{"compound": "monoclinic ZrO2", "space_group": "P21/c", "system": "Be on Zr's site, in its lowest form at each charge", "method": "DD-r2SCAN", "remark": "not checked against measurements", "lowest principal value of the elastic dipole (positive if it expands the crystal) (charge -2, Fermi level at the valence band top) [eV]": -2.2, "middle principal value of the elastic dipole (positive if it expands the crystal) (charge -2, Fermi level at the valence band top) [eV]": 3.6, "highest principal value of the elastic dipole (positive if it expands the crystal) (charge -2, Fermi level at the valence band top) [eV]": 11.6}
{"compound": "alpha-quartz GeO2", "space_group": "P3121", "system": "vacancy of O next to interstitial H, in its lowest form at each charge", "method": "r2SCAN", "remark": "not checked against measurements", "lowest principal value of the elastic dipole (positive if it expands the crystal) (charge +1, Fermi level at the valence band top) [eV]": -6.2, "middle principal value of the elastic dipole (positive if it expands the crystal) (charge +1, Fermi level at the valence band top) [eV]": -2.4, "highest principal value of the elastic dipole (positive if it expands the crystal) (charge +1, Fermi level at the valence band top) [eV]": 1.7}
{"compound": "4H-SiC", "system": "oxygen–fluorine defect pair (O_C–Fᵢ), lowest-energy configuration for each charge state", "method": "DD-r2SCAN", "remark": "not checked against measurements", "lowest principal value of the elastic dipole (positive if it expands the crystal) (charge 0) [eV]": 6.9, "middle principal value of the elastic dipole (positive if it expands the crystal) (charge 0) [eV]": 16.4, "highest principal value of the elastic dipole (positive if it expands the crystal) (charge 0) [eV]": 24.9}
{"compound": "beta-Si₃N₄", "system": "substitutional arsenic on the nitrogen site (AsN), lowest-energy configuration for each charge state", "method": "DD-r2SCAN", "remark": "not checked against measurements", "lowest principal value of the elastic dipole (positive if it expands the crystal) (charge 0) [eV]": 6.4, "middle principal value of the elastic dipole (positive if it expands the crystal) (charge 0) [eV]": 23.8, "highest principal value of the elastic dipole (positive if it expands the crystal) (charge 0) [eV]": 33.2}
{"compound": "zircon-type ZrSiO₄", "system": "oxygen–silicon divacancy (VO–VSi), lowest-energy configuration for each charge state", "method": "DD-r2SCAN", "remark": "the supercell may bias an open shell's anisotropy; not checked against measurements", "lowest principal value of the elastic dipole (positive if it expands the crystal) (charge -3, Fermi level at the valence band top) [eV]": 10.2, "middle principal value of the elastic dipole (positive if it expands the crystal) (charge -3, Fermi level at the valence band top) [eV]": 10.4, "highest principal value of the elastic dipole (positive if it expands the crystal) (charge -3, Fermi level at the valence band top) [eV]": 21.3}
{"compound": "Ge", "system": "nitrogen–oxygen defect pair (N_Ge–Oᵢ), lowest-energy configuration for each charge state", "method": "HSE06", "lowest principal value of the elastic dipole (positive if it expands the crystal) (charge +1, Fermi level at the valence band top) [eV]": -9.8, "middle principal value of the elastic dipole (positive if it expands the crystal) (charge +1, Fermi level at the valence band top) [eV]": -8.7, "highest principal value of the elastic dipole (positive if it expands the crystal) (charge +1, Fermi level at the valence band top) [eV]": 0.8}
{"compound": "hexagonal La2O3", "space_group": "P-3m1", "system": "In on La's site next to a vacancy of La, in the lowest form on its migration path", "method": "r2SCAN", "remark": "a rival form or path lies close; not checked against measurements", "lowest principal value of the elastic dipole (positive if it expands the crystal) (charge -3, Fermi level at the valence band top) [eV]": 0.7, "middle principal value of the elastic dipole (positive if it expands the crystal) (charge -3, Fermi level at the valence band top) [eV]": 4.3, "highest principal value of the elastic dipole (positive if it expands the crystal) (charge -3, Fermi level at the valence band top) [eV]": 5.9}
{"compound": "AlN", "system": "substitutional phosphorus on the aluminum site (PAl), lowest-energy configuration for each charge state", "method": "DD-r2SCAN", "remark": "not checked against measurements", "lowest principal value of the elastic dipole (positive if it expands the crystal) (charge 0) [eV]": -0.9, "middle principal value of the elastic dipole (positive if it expands the crystal) (charge 0) [eV]": -0.9, "highest principal value of the elastic dipole (positive if it expands the crystal) (charge 0) [eV]": 14.7}